Crystal & Case & Theory & Remark & Result \\
\hline
α-cristobalite SiO$_2$(101) with a single-silanol density of 4.9 nm⁻² & band of the O-H stretch of weakly hydrogen-bonded OH bonded to Si (the higher in wavenumber of 2 such; one mode per cell) at the reacting site after the step Hf-O-H* + AlMe3 → Hf-O-AlMe2* + CH4 (earlier: HfCl4 binds at O-H and loses Cl as HCl, then H2O replaces the grafted group's Cl with OH, releasing HCl (three times)), 1.6 nm² supercell & PBEsol & not checked against measurements; the product may have lower forms; rough, from few k-points & IR intensity per cell summed over both in-plane directions 210 km/mol \\
clean Ir(111) surface & band of the umbrella of GeH3 bonded to Ir (one mode per cell) at the reacting site after the step GeH4 → GeH3* + H*, 1.0 nm² supercell & rev-vdW-DF2 & not checked against measurements; the product may have lower forms & surface-normal component of the infrared intensity per cell 100 km/mol \\
NH$_2$/H-terminated Si(100)-(2×1) (one of each per dimer, all NH$_2$ on the same side of the dimer row) & band of the Hf-N stretch of NH bonded to Hf and Si (one mode per cell) at the reacting site after the step N-H* + HfCl4 → N-HfCl3* + HCl, 1.2 nm² supercell & r2SCAN+rVV10 & not checked against measurements; the product may have lower forms & surface-normal component of the infrared intensity per cell 0.0 km/mol \\
bare Ag(111) & band of the umbrella of CH3 bonded to Si (3 modes per cell) at the reacting site after the step SiMe3(NMe2) → SiMe3* + NMe2*, 1.2 nm² cell & rev-vdW-DF2 & not checked against measurements; the product may have lower forms & surface-normal component of the infrared intensity per cell 0.6 km/mol \\
amorphous InGaZnO$_4$ slab bearing 6.9 OH per square nanometer of surface & band of the Ga-O stretch of O bonded to Ga and Si (mixed with the symmetric Si-C stretch of CH3 bonded to Si; Si-O stretch of O bonded to Ga and Si; one mode per cell) at the reacting site before the step O-H* + O-SiMe2(NMe2)* → (O)2SiMe2* + HNMe2 (earlier: SiMe2(NMe2)2 binds at O-H and loses NMe2 as HNMe2), 1.2 nm² supercell & rev-vdW-DF2 & not checked against measurements; one small patch, and a learned potential made the glass & surface-normal component of the infrared intensity per cell 0.9 km/mol \\
clean Mo(110) surface & band of the antisymmetric deformation of CH3 bonded to C (8 modes per cell) at the reacting site after the step SiH3(NiPr2) → SiH3* + NiPr2*, 1.1 nm² supercell & rev-vdW-DF2 & not checked against measurements; the product may have lower forms & surface-normal component of the infrared intensity per cell 19 km/mol \\
clean Ru(0001) surface & band of the symmetric Ru-Si stretch of Si bonded to two C and three Ru (mixed with the motion of the slab's own bonds; one mode per cell) at the reacting site after the step SiMe3* → SiMe2* + Me* (earlier: SiMe3(NMe2) dissociates at its bond to NMe2), 1.0 nm² supercell & rev-vdW-DF2 & not checked against measurements; the product may have lower forms & surface-normal component of the infrared intensity per cell 1.4 km/mol \\
hydroxylated α-Al2O3(0001), with 15.3 bridging OH per nm² & band of the Al-O stretch of OH bonded to two Al (2 modes per cell) at the reacting site after the step O-SiMe3* + ZnEt2 → O-ZnEt* + SiMe3Et (earlier: SiMe3(NMe2) binds at O-H and loses NMe2 as HNMe2), 1.4 nm² cell & r2SCAN+rVV10 & not checked against measurements; the product may have lower forms; less sure, as it couples to atoms that were held & surface-normal component of the infrared intensity per cell 36 km/mol \\